Simulation summary

Crystal; Space group; System; Theory; Remark; Result
Au4Mn3(110) surface; I4/mmm; slab thickness = 11.7 Å; r2SCAN meta-GGA; not the ground state; net magnetic moment 1.89 μB per atom
Ga2NiRuLa(100) surface; P4/nmm; slab thickness = 6.5 Å; r2SCAN+rVV10; doubtful; density of states within about 0.2 eV of the Fermi level 0.544 states/eV per atom
Y2TiPd9; P4/mmm; neutral Pd-on-Y antisite, 24-atom cell; r2SCAN meta-GGA; -; density of states within about 0.4 eV of the Fermi level 0.568 states/eV per atom
Au4Ti; C2/m; Sn_Au, 1 in every 24 substituted; HSE06 hybrid DFT; -; density of states within about 0.4 eV of the Fermi level 0.454 states/eV per atom
MgSr3C8; Cm; -; DFT (PBEsol); -; calculated band gap 2.15 eV
ZrBe2; P6/mmm; -; HISS; -; "density of states within about 0.2 eV of the Fermi level 0.437 states/eV per atom; mean Fermi velocity 6.123 10⁵ m/s"
CuAuF6(010) surface; P21/c; slab thickness = 5.5 Å; DFT (PBEsol); -; ionization potential 8.61 eV
Ti6In2N; -; (111) film, about 10 Å thick (on the ordered crystal's own axes), with Al for the outermost In; r2SCAN meta-GGA; doubtful; work function 4.13 eV
Al2Ga3InN6; P2; -; AM05; -; "calculated widest gap near the Fermi level 1.931 eV; calculated gap between filled and empty levels 1.931 eV"
Pb2Rb2KCl8; P-1; -; r2SCAN meta-GGA; -; volume 41.9 Å³ per atom
Ga2Ir2LaSr; P-3m1; -; DFT (PBEsol); -; volume 22.2 Å³ per atom
chalcopyrite AlCuSe2; -; In_Cu, 1 in every 10 substituted; DFT-LDA; doubtful: it includes the strain energy of another functional's geometry; substitution energy 1.73 eV
Li2OsCl6; R-3; Zn substituting for Li, 1 in 8; rVV10; -; "density of states within about 0.4 eV of the Fermi level 0.435 states/eV per atom; spin polarisation near the Fermi level -86.25 %; net spin moment of the cell 7 μB; largest spin moment on one atom 1.200 μB"
TlAg2NaSe2; P-3m1; -; DFT (PBEsol); without LO-TO splitting; highest zone-center phonon frequency 164 cm⁻¹
La8P3NTe4; R-3m; -; r2SCAN+SOC; -; density of states within about 0.4 eV of the Fermi level 0.390 states/eV per atom
Cu2YLaSi2(11-20) surface; P-3m1; slab thickness = 6.2 Å; HSE12s+SOC; doubtful: it includes the strain energy of another functional's geometry; surface energy 1.55 J/m²